Computed values

Task: estimate the RPBE//rev-vdW-DF2 result for the reaction RuCp2* → Ru(cyclo[CCHCHCHCH])(Cp)* + H* on Ru(0001) precovered with 5.0 O per nm² (A = 1.59 nm²).
Answer: energy of the transition state less that on the clean surface, both relative to the gas 0.28 eV